crystal	symmetry	method	remark	formation enthalpy [eV atom⁻¹]	experimental value
In2GaN3	Cc, #9	SevenNet-l3i5+D3(BJ) (machine-learned potential)	-	-0.20	-
Ag3Ga4	I4/mmm, #139	r²SCAN	-	0.07	-
Chevrel phase LuMo6S8	-	LDA	-	-1.08	-
Ge4SSe3	Pmmm	PET-OMAD-S (machine-learned potential)	-	-0.24	-
GaBN2	Pmm2	LDA	doubtful: it includes the strain energy of another functional's geometry	-0.67	-
ZrSi5N8	Pm	GGA-PBE	-	-0.99	-
In2GaAlP4	Pmm2, #25	GGA-PBE	-	-0.36	-
TaMoTe4	P-6m2, #187	r2SCAN+rVV10	doubtful: it includes the strain energy of another functional's geometry	-0.33	-
CrCo2NiB4	Pm, #6	MACE-MPA-0 (machine-learned potential)	-	-0.31	-
rock-salt hafnium mononitride	-	GGA-PBEsol	-	-1.95	formation enthalpy = -369.2 kJ/mol (298.15 K)
ordered CdS0.5Se0.5	R-3m, #166	GGA-PBEsol	-	-0.50	-
PdNi3Ge2Si2	Pm, #6	r²SCAN	doubtful: it includes the strain energy of another functional's geometry	-0.36	-